First-principles data

Compound & Method & Result \\
\hline
dimer-reconstructed HO–Si(NH)–S–Si–SH surface (strain: +2%) & r2SCAN ΔSCF with a full core hole & ΔEB(N 1s) -1.43 eV; Si 2p CLS (right atom) 1.30 eV \\
H–Si–NH–Si(O)–F dimer model subjected to −1% strain & Quantum ESPRESSO (PBE, equivalent core) & ΔEB(N 1s) -0.29 eV \\
HO–Si(O)–NH–Si–NH2 dimer on a −1% strained surface & Quantum ESPRESSO (PBE, equivalent core) & ΔEB(N 1s) -0.03 eV; ΔEB(Si 2p) of the left atom 2.15 eV \\
NC–Si–O–Si(NH)–Cl dimer under +1.5% strain & r2SCAN ΔSCF with a full core hole & ΔEB(N 1s) -0.85 eV; Si 2p CLS (right atom) 1.77 eV \\
H3C–Si(NH)–O–Si(O)–OH dimers at +1.5% strain & r2SCAN ΔSCF with a full core hole & ΔEB(N 1s) -1.54 eV; Si 2p CLS (right atom) 2.28 eV \\
H–Si(NH)(O)–O–Si–OH dimers at +2% strain & Quantum ESPRESSO (PBE, equivalent core) & ΔEB(N 1s) -0.32 eV; Si 2p CLS (right atom) 1.98 eV \\
Si–NH–Si(O) dimer capped with H3C– (left) and –Br (right) at a strain of +0.5% & r2SCAN ΔSCF with a full core hole & ΔEB(N 1s) -0.68 eV; Si 2p CLS (right atom) 1.99 eV \\
dimer-reconstructed H2N–Si(O)–O–Si–NH2 surface (strain: −1%) & VASP (PBE, initial state) & ΔEB(N 1s) -0.02 eV; ΔEB(Si 2p) of the left atom 0.81 eV \\